r2SCAN meta-GGA run on TiFe48Sn15 [Fmm2] finished: magnetization M = 1.97 μB per atom
DFT (PBEsol) run on tetragonal Al₂WZn [P4/nmm] finished: rigidity modulus = 110 GPa, elastic modulus = 268 GPa
r2SCAN meta-GGA run on triclinic Ag₂O₇W₂ [P1̄], (010) slab finished: ionization potential (IP) = 7.67 eV
r2SCAN meta-GGA run on triclinic HfO₁₆Ti₇ [P1], (111̄) slab finished: γ_surf = 1.16 J m-2
RPBE run on orthorhombic La₃Mn₄Sn₄ [Immm], (011) slab finished: RPBE E_ads(H₂O, molecular) = -0.61 eV
DFT (PBEsol) run on rhombohedral Ag₂Li₆Sn [R3̄m] finished: rigidity modulus = 20 GPa, elastic modulus = 51 GPa
DD-RSH-CAM with spin-orbit coupling run on pyrochlore La₂O₇Zr₂ finished: calculated VBM–CBM gap = 6.72 eV
r2SCAN meta-GGA run on rock-salt CV [Fm3̄m] finished: crystal density = 5.87 g/cc, atomisation energy per atom = 6.67 eV per atom, density of states at the Fermi level = 0.536 per eV per atom; vs measured: density 5.77 g/cm³ (specific gravity), cohesive energy 7.315 eV per atom (NaCl type)
DFT (PBEsol) run on Zr5NbC5 [C2/m] finished: average volume per atom = 13.5 A^3/atom
r2SCAN meta-GGA run on orthorhombic In₂La [Imma], (103) slab finished: electron work function = 3.72 eV
r2SCANh run on TlBi3Si6O18 [P3] finished: magnetization M = 0.00 μB per atom
HSE06 hybrid DFT run on β-Zn2V2O7 [C2/m] finished: heat of formation = -2.10 eV per atom